Computed values

formula  space group  case  experiment  functional  calculated VBM–CBM gap [eV]
W₆PtAl  Pm3̄  -  -  vdW-DF2  0.00
ordered Sn₀.₅Ge₀.₅O₂  Cmmm  +2% (001) biaxial strain  -  PBEsol  0.44
Be₂BiI  P3m1  -  -  HSE06  0.29
ordered Si₀.₅Sn₀.₅  C222  -  -  r2SCAN  0.00
Na₄CuPdF₈  P1̄  -  -  HSE06  3.47
ordered Ga₀.₅Al₀.₅As  P3m1  P3m1 atomic arrangement with 50% mixed pairs  -  PBEsol  0.70
zincblende CdSe  -  -  band gap 1.71 eV (zinc blende)  GW (G₀W₀@PBE)  1.35
ordered In₀.₅Al₀.₅Sb  P3m1  -  -  PBE0@PBE  1.58